Calculated properties

compound; space group; system; method; remark; result
[Al(C2H4NO2)(H2O)4]2+ = [Al(C2H4NO2)(OH)(H2O)3]+ + H+ (aqueous); -; ligand, in any protonation state: glycinate; ωB97M-V/SMD//B3LYP-D4 with 12 explicit outer waters plus a DLPNO-CCSD(T) correction found without them; "the same calculation in ωB97M-V/SMD missed its lab check; the method's mean absolute error on like measurements is 1.9 log units"; pK_a at 25 °C 4.0
alpha-Al2O3; R-3c; Ca on Al's site next to Ge on Al's site, charge +1, spin 1/2, about C1 symmetry; PBEsol on HSE06 geometries; -; "net spin magnetization summed over all Al sites -0.01 electrons; net spin magnetization summed over all Ca sites 0.02 electrons; net spin magnetization summed over all Ge sites 0.00 electrons; net spin magnetization summed over all O sites 0.99 electrons"
indium zinc oxide (amorphous, 1 In per 1 Zn); -; "Zn atom (bonded to 4 O; 3.10 Å from the defect) at interstitial H (charge -1; as H on metal; nearest metals In at 1.8 Å, Zn at 2.6 Å, In at 3.1 Å, Zn at 3.1 Å and Zn at 3.1 Å)"; r2SCAN meta-GGA; "such values missed their lab check; a learned potential made the glass; usually not the lowest form at this charge"; "⁶⁷Zn quadrupolar coupling constant C_Q -29.2 MHz; ηQ 0.52"
diffusion of the Al vacancy in bulk θ-CuAl2; -; -; RPBE; the same calculation in r2SCAN missed its lab check; migration activation energy 0.51 eV
Ti; P63/mmc; free-standing 1.27 nm thick (10-10) film, 10 atomic layers, both faces Ti-terminated and cut 0.85 Å above the next layer; r2SCAN meta-GGA; "magnetic here, unlike the bulk, perhaps spuriously; functionals differ widely on its moments"; g(EF), electronic density of states per atom at the Fermi level 0.818 states/(eV atom)
diamond-cubic Ge; -; Mn_i defect, at the measured lattice, charge +1, spin 2, about C3v symmetry, nucleus: Mn with 10 Ge at 2.46 to 2.89 Å, part of the defect and with the most spin; r²SCAN on HSE06 geometries; "transition-metal guests' couplings missed their lab check; the orbital term is left out, and may be large"; "⁵⁵Mn isotropic hyperfine coupling constant -59.3 MHz; ⁵⁵Mn anisotropic hyperfine coupling b (A∥ = a + 2b) -13.3 MHz"
vacancy-compensated Sc-doped Pca2₁ HfO2, Sc on 6.25% of cation sites and vacancies on 1.56% of O sites; -; Hf30Sc2O63 SQS supercell, one configuration, matched to the polar phase's (111) plane at +3% biaxial strain, own lowest-energy orientation; HSE06 on r²SCAN+rVV10 geometries; not checked against measurements; computed band gap Eg (counting any defect levels) 5.2 eV
bare monoclinic-phase HfO2 (001) substrate; -; "surface O atom (bonded to 2 Hf, and to O of the adsorbate; 0.3 Å below the adsorbate-free surface's top heavy atom) beside adsorbed atomic O, adsorption density 0.95 nm⁻²"; HSE06 ΔSCF on r²SCAN+rVV10 geometries; "its lab check passed, but had no case like this; the surface is metastable, as it has a lower form; less sure, as electrons probably drifted into a level that the hole pulls down"; "O 1s core ionization energy (relative to the vacuum level of the surface with no adsorbate, calibrated using one experimental peak) 537.92 eV; O 1s core-level shift with respect to the substrate line 1.88 eV"
Zn4SeS3; P-43m; interstitial Mg, an ordered alloy; G0W0@r²SCAN + r²SCAN relaxation energies; "a lower state may be missing; the guest may have taken a host atom's site; the host's gap may be too narrow; not converged with the cell's size; not checked against measurements"; ε(+2/0) − Ev 2.69 eV
4H-SiC; -; (Ti_Si–N_C) defect complex, 4H polytype, charge 0, spin 1/2, on the hexagonal site of C and the quasi-cubic site of Si, about Cs symmetry, nucleus: Ti with 3 C at 2.01 to 2.13 Å and 1 N at 2.11 Å, part of the defect and with the most spin; HSE06 hybrid DFT; not checked against measurements; "nuclear quadrupole coupling constant CQ of ⁴⁷Ti -31.0 MHz; quadrupolar asymmetry parameter ηQ 0.22"
the gas-phase oxidative addition WCp2 + NH3 → WH(NH2)Cp2; -; -; transition-state theory with Eckart tunneling on PW6B95-D3(BJ)//ωB97X-D3(BJ); "the same calculation in ωB97M-V missed its lab check on rates; needs a change of spin, so may be far slower; another path, which needs no crossing of spins, may set the rate; may be far slower at low pressure; strong spin-orbit coupling is left out"; "singlet-channel log₁₀[k∞(100 °C)/(cm³ molecule⁻¹ s⁻¹)] -17.2; singlet-channel log₁₀[k∞(200 °C)/(cm³ molecule⁻¹ s⁻¹)] -16.5; singlet-channel log₁₀[k∞(300 °C)/(cm³ molecule⁻¹ s⁻¹)] -15.9; singlet-channel log₁₀[k∞(400 °C)/(cm³ molecule⁻¹ s⁻¹)] -15.5"
InAl3P4; P-43m; Y on In's site, an ordered alloy; HSE06 hybrid DFT; -; "minimum Y–P interatomic distance in charge state 0 2.64 angstrom; off-centre displacement of the Y atom at charge 0 0.02 angstrom"
rhombohedral LaAlO3; R-3c; (Si_Al–N_O) defect complex, energetically preferred configuration in each charge state; HSE06 hybrid DFT; "rough, as the host's stress is far from linear; the supercell may bias an open shell's anisotropy; not checked against measurements"; "lowest principal value of the elastic dipole tensor for q = +1, EF = E_VBM (positive = expansive) -6.3 eV; intermediate principal double-force moment of the defect (elastic dipole, positive = expansive), charge +1, Fermi level at the top of the valence band -2.2 eV; largest eigenvalue of the defect force-dipole tensor at charge +1, with the Fermi level at the valence band edge (positive when the defect expands the lattice) -0.4 eV"
beta-Si3N4; P63/m; C on Si's site next to Mg on Si's site, charge -1, spin 1/2, about C1 symmetry, nucleus: Si with 4 N at 1.68 to 1.75 Å, 3.24 Å from the atom with the most spin; HSE06 hybrid DFT; the isotropic part lacks core polarization; "isotropic hyperfine constant a(²⁹Si) 11.4 MHz; axial component b of the ²⁹Si hyperfine tensor (A∥ = a + 2b) -0.67 MHz"
amorphous In-Ga oxide (In:Ga = 2:1); -; In atom (bonded to 5 O at 2.06 to 2.25 Å), defect-free, quenched sample 6; HSE06 on r²SCAN geometries; "such values missed their lab check, which had only other elements; a learned potential made the glass"; ¹¹⁵In nuclear quadrupole coupling constant (C_Q) 185 MHz
a single Co adatom on one layer of pseudomorphic Rh on Cu(111); -; -; DFT (PBEsol); "not checked against measurements; the added element's arrangement is assumed"; hopping barrier along the easiest diffusion direction 0.173 eV
OH-terminated amorphous SiO2 (4.1 OH nm⁻²); -; "reaction O-H* + O-P(NMe2)2* → (O)2P(NMe2)* + HNMe2 (later ligand exchange; following O-H* + P(NMe2)3 → O-P(NMe2)2* + HNMe2; the grafted P is bonded to one O of the surface), 1.45 nm² supercell"; r²SCAN+rVV10; one patch of a glass that a learned potential made; "vacuum-aligned highest occupied eigenvalue of the initial slab -5.68 eV; slab ε_LUMO referenced to the vacuum level (before reaction) -1.12 eV; change in the slab's outward dipole per supercell on going from the initial surface to the saddle point 0.18 e Å"
SiO2 on a Si(001) substrate (model #3); -; Si dangling bond (backed by three Si, a centre of the Pb family) near the interface, 0.9 Å into the Si from interface 1, total charge 0, reaction: Si-H + NH3 → Si-NH2 + H2; RPBE; "one path at one site in one model; not checked against measurements"; "ETS − EIS 1.20 eV; reverse activation energy 0.99 eV; reaction energy, ΔE 0.21 eV"
gallium zinc oxide (amorphous, 5 Ga per 1 Zn); -; "Ga atom (bonded to 4 O; 3.79 Å from the defect) at an O vacancy holding one H (charge +1; as H on metal; the missing O was bonded to 3 Ga; nearest metals Ga at 1.9 Å, Ga at 2.0 Å, Ga at 2.3 Å, Ga at 3.4 Å and Ga at 3.4 Å)"; r2SCAN meta-GGA; "such values missed their lab check; a learned potential made the glass"; "C_Q(⁷¹Ga) 8.1 MHz; ηQ 0.85"
MoF6(g) + 21/2 SiH2I2(g) → MoSi2(s) + 3/2 SiF4(g) + 7 SiHI3(g) + 7 H2(g); -; -; r²SCAN+rVV10//rev-vdW-DF2; this method missed its lab check, putting depositions too far uphill; "reaction energy (electronic) -8.57 eV; ΔrG at 200 °C, pi = 1 bar for every gas -10.22 eV; ΔrG at 300 °C, pi = 1 bar for every gas -10.52 eV; ΔrG at 400 °C, pi = 1 bar for every gas -10.85 eV"
hydrogenated a-Si containing 10 atomic percent hydrogen (represented by H12Si108); -; one Kr atom, at rest in the lowest-energy site of one cell, centered 2.32 Å from the nearest atom of the pristine glass, shortest contact Kr–H 2.53 Å; r²SCAN+rVV10; a learned potential made the glass; "rigid-host harmonic ω_max of the guest 120 cm⁻¹; 2nd highest guest harmonic frequency in the frozen-host approximation 70 cm⁻¹; 3rd largest harmonic wavenumber of the guest species with the host immobilized 40 cm⁻¹"
regular indium–oxygen bond near the interface of Al2O3 on cation-terminated In0.5Ga0.5As(001); -; 0.5 Å into the amorphous Al2O3 from interface 1, the upper cation-terminated (001) face of In0.5Ga0.5As against Al2O3, total charge 0, reaction: In-O + H2O → In-OH + H-O; HISS; "one path at one site in one model; the products have a lower arrangement; not checked against measurements"; "reverse activation energy 0.74 eV; reaction energy, ΔE -0.26 eV"
amorphous In-Ga-Zn oxide (In:Ga:Zn = 3:1:1); -; "O atom (bonded to 3 In and 1 Zn; 2.70 Å from the defect) at an O vacancy holding one H (charge -1; as H on metal; the missing O was bonded to 2 In, 1 Ga and 1 Zn; nearest metals Zn at 2.0 Å, Ga at 2.1 Å, In at 2.3 Å, In at 2.5 Å and In at 3.2 Å)"; HSE06 on r²SCAN geometries; "such values missed their lab check; a learned potential made the glass; it may ionize in a larger cell; metals trap two of the electrons, and in HSE06 such forms are almost never as stable as charge +1"; ¹⁷O QCC (C_Q) -2.77 MHz
monoclinic ZrO2; P2_1/c; (Ta_Zr–Mg_Zr) defect complex, charge -2, spin 1/2, about C1 symmetry, nucleus: Zr with 7 O at 1.98 to 2.37 Å, 3.87 Å from the atom with the most spin; r²SCAN on HSE06 geometries; "hardly checked against measurements for such a metal; the isotropic part is numerically unsure by about 3 MHz; the isotropic part lacks core polarization; in a test radical the isotropic part was over 25% off the all-electron value"; a_iso(⁹¹Zr) 5.84 MHz